{"formula": "Cu2Ga2SeSTe2", "sg": "#5", "xc": "vdW-DF3-opt2", "mean atomic volume [Å³ per atom]": 23.8}
{"formula": "Ga2C", "sg": "P-3m1", "xc": "DFT-LDA", "mean atomic volume [Å³ per atom]": 12.4}
{"formula": "Zn5Ge", "sg": "C2/m", "xc": "DFT (PBEsol)", "average DOS within approximately ±0.2 eV of the Fermi level [states/eV per atom]": 0.277}
{"formula": "La2Ir2Ni", "sg": "#12", "xc": "DFT (PBEsol)", "average DOS within approximately ±0.4 eV of the Fermi level [states/eV per atom]": 0.666}
{"formula": "In3GaB2As6", "sg": "#156", "xc": "AM05", "remark": "doubtful: it includes the strain energy of another functional's geometry", "E_form [eV atom⁻¹]": 0.12}
{"formula": "MgRh6Si4", "sg": "#187", "xc": "PET-MAD-S 1.6 (machine-learned potential)", "shear modulus (VRH average) [GPa]": 67.12, "Young's modulus E in the Hill approximation [GPa]": 180.4, "elastic modulus C11 [GPa]": 285.8, "elastic modulus C12 [GPa]": 140.9, "elastic modulus C13 [GPa]": 164.4, "elastic modulus C33 [GPa]": 227.7}
{"formula": "CsK2In2I5", "sg": "#12", "xc": "DFT (PBEsol)", "mean atomic volume [Å³ per atom]": 44.0}
{"formula": "Hf2NbAl", "sg": "#123", "xc": "SCAN+rVV10", "theoretical band gap [eV]": 0.00}